DFT results

We ran r2SCAN on orthorhombic AgInS$_2$ and found that its thermal-expansion term (dE_g/dT)_TE at 300 K is -0.03 meV/K, its zero-point lattice expansion (ZPLE) contribution to the band gap ZPR is -7 meV and its thermal expansion contribution to the band gap renormalization at 300 K (including zero-point expansion) is -13 meV.